Computed values

| Formula | Space group | Case | Method | Remark | Substitutional energy [eV] |
|---|---|---|---|---|---|
| SrPSe3 | P21/c | S substituting for Se (site 2 of 3), 1 in 24 | HSE | - | -0.22 |
| Y₂ZrSb₃ | I4/mmm | Bi_Sb (next to 2 Y and 4 Zr), 1-in-15 replacement | GGA-PBEsol | - | 0.48 |
| CoAu₂CuSn₄ | P2/m | Pt_Cu, 1-in-4 replacement | r2SCAN+rVV10 | - | -1.10 |
| HfWSi | Pnma | Ru substituting for Hf, 1 in 8 | r2SCAN+SOC | doubtful: it includes the strain energy of another functional's geometry | 2.41 |
| monoclinic Y₂O₃ | C2/m | Se_O (site 5 of 5), 1-in-18 replacement | optB88-vdW | doubtful: it includes the strain energy of another functional's geometry | 4.75 |
| Cs5KBi2 | P-6m2 | Rb substituting for K, 1 in 4 | GGA-PBEsol | - | 0.03 |
| pyrite-type GeN₂ | Pa3̄ | F_N, 1-in-16 replacement | HSE | doubtful: it includes the strain energy of another functional's geometry | -0.92 |
| In₆Se₅S | P3m1 | Cl_S, 1-in-4 replacement | r2SCAN+D3(BJ) | - | 0.75 |
| Ta₃WIr₄ | Pmmm | Pt_Ir (next to 4 Ir, 6 Ta and 2 W), 1-in-16 replacement | r2SCAN+SOC | doubtful: it includes the strain energy of another functional's geometry | -0.14 |
| Ca₂Pd₄AlGe₃ | P4̄m2 | Pb_Al, 1-in-4 replacement | r²SCAN | - | 1.16 |
| gamma′-Ni₃Al | Pm3̄m | Li_Ni, 1-in-24 replacement | r²SCAN | - | 0.61 |
| SrCo₃Ge₂ | P6/mmm | Al_Ge, 1-in-12 replacement | GGA-PBEsol | - | 0.47 |